Computed values

When gaseous Ga(NH2)(NHtBu)2⁻ (doublet, anion of: amidobis(tert-butylamido)gallium) is calculated with ωB97X-D3(BJ) (remark: the ion is at best metastable), the shortest Ga-N distance (center to ligand) is 1.932 Å, the longest Ga-N distance (center to ligand) is 1.944 Å, the smallest N-Ga-N angle is 103 degrees and the largest N-Ga-N angle is 114 degrees.